Compound  System  Theory  Remark  Centre of the Ti d level in the conduction band measured from the top of the valence band [eV]  Lower edge of the Ti d level in the conduction band relative to the VBM [eV]  Highest energy of the Ti d manifold in the CB relative to the VB edge [eV]  Electron occupancy of the resonant Ti d level in the CB [%]  Ti site-projected character of the CB-resonant Ti d state [%]
diamond-structure Ge (Fd-3m) in which Ti replaces 1.56% of the atoms (N_Ti = 6.8×10²⁰ cm⁻³)  neutral dopants in a periodic supercell, undoped r2SCAN lattice parameters, without SOC, CBM taken at L  LAK on r²SCAN geometries  not checked against measurements  1.12  0.77  2.19  0.0  61